Simulation summary

[AM05] Zn3SnSe2Te2 (space group P4/mmm): D(E) averaged from about 0.2 eV below to about 0.2 eV above EF = 0.226 states/eV per atom
[DD-PBE0] N2O6Sr4TaV (space group Amm2, #38): calculated min. direct gap = 2.564 eV, median optical excitation energy = 7.462 eV
[mBEEF] GaPd2SbTi2 (space group Ama2, #40), at 10 GPa: calculated VBM–CBM gap = 0.7 eV
[PBEsol] Fe2Ni5Zn (space group I4/mmm, #139): unit-cell edge length a = 3.518 angstrom, c-axis length = 14.00 angstrom, theoretical density = 9.021 g cm⁻³, mean nearest-neighbor separation = 2.454 angstrom
[HSE06] AlCu2FeO4 (space group P-3m1, #164) (remark: doubtful: the run may have ended in a false, metastable or unconverged electronic or spin state): max. atomic spin moment ms = 1.046 Bohr magnetons
[PBEsol] Co5Hf4Zr (space group P4/mmm, #123): V/N = 15 Å³ per atom
[HSE06+D3(BJ)] C28H24N2O4S4 (space group P-1, #2), at 1 GPa (remark: doubtful: the cell isn't fully relaxed): CBM effective mass = 1.86 m₀
[r²SCAN+SOC] Mo4N4Zr (space group I4/m, #87): formation energy = -0.6 eV per atom
[WC] Cu9Zn2Ge (space group P4/mmm): V/N = 12 Å³ per atom
[LDA] Al3MnNi2Y3 (space group P-62m, #189), spins up-up-down: magnetic moment per atom = 0.1 μ_B/atom
[LDA (VWN)] anatase hafnium dioxide (remark: doubtful: it includes the strain energy of another functional's geometry): relative energy (fluorite-type polymorph taken as zero) = 11.36 meV per atom
[PET-OMAD-S+D3(BJ) (machine-learned potential)] Bi2Sb2Se3 (space group R-3m) (remark: without LO-TO splitting): highest phonon wavenumber at q = 0 (without LO–TO splitting) = 186 1/cm
[r2SCAN] CaGa2Rh3 (space group P6/mmm, #191): theoretical density = 7.904 g cm⁻³, mean nearest-neighbor separation = 2.610 angstrom, unit-cell edge length a = 5.605 angstrom, c-axis length = 3.770 angstrom, average of the 6 shortest interatomic distances from the Ga site = 2.484 angstrom
[HSE06] Ag2CuPO4 (space group P1), +1.6% uniaxial strain along [001], other dimensions held: calculated min. direct gap = 2.265 eV, hole effective mass (harmonic mean over directions) = 2.527 m₀
[rVV10] C16H20S2 (space group P-1, #2) (remark: doubtful: the cell isn't fully relaxed): CBM effective mass = 2.78 m₀
[PBEsol] Ag2Si2Sr (space group I4/mmm, #139), +2% biaxial strain in the (001) plane, other dimensions held: calculated VBM–CBM gap = 0.0 eV
[DD-RSH-CAM] At2Mg (space group P-3m1, #164): calculated VBM–CBM gap = 3.8 eV
[LDA] titanium triselenide (space group Cmcm, #63), at 1 GPa: D(E) averaged from about 0.2 eV below to about 0.2 eV above EF = 0.204 states/eV per atom
[MACE-MPA-0 (machine-learned potential)] AgCu (space group P2_1/m, #11), +1.5% uniaxial strain along [001]: V/N = 15 Å³ per atom
[r2SCAN] Ba3Ca2Nb4O15 (space group P3m1, #156): V/N = 14 Å³ per atom
[r2SCAN] Pb2SnTi3O9 (space group P4/mmm): V/N = 12 Å³ per atom
[PBEsol] ZnGeF6 (space group P-31c): modulus of rigidity (Hill average) = 32.75 GPa, Young's modulus (Voigt–Reuss–Hill average) = 77.87 GPa, elastic tensor component C11 = 69.45 GPa, elastic tensor component C12 = 14.90 GPa, elastic tensor component C13 = 27.15 GPa
[PBEsol] As2Be (space group C2/c, #15), at 12 GPa (remark: doubtful: the gap is so narrow that the bands may be inverted): CBM effective mass = 0.36 m₀
[vdW-DF2] C4H6Te4 (space group P2_1/c, #14): V/N = 18 Å³ per atom